First-principles data

| compound | case | functional | remark | ⟨d(S–host)⟩ for the bonds of S in the top atomic layer [Å] | mean sulfur–host bond length in the third atomic layer between the dimer rows [Å] | ⟨d(S–host)⟩, layer 4, between dimer rows [Å] | average length of the S–host bonds at a top-layer site lacking its H [Å] |
|---|---|---|---|---|---|---|---|
| H-covered diamond(001)-2×1 | neutral S atom on C's site, 1.01 nm² cell | r2SCAN+rVV10 | a carrier lies partly on the slab's underside | 1.91 | 1.83 | 1.77 | 1.98 |